rVV10 run on stannite-type CZGSe, aluminum atom occupying a germanium lattice site, 1 of 4 replaced (remark: doubtful: it includes the strain energy of another functional's geometry) finished: substitution energy E_sub = -1.59 eV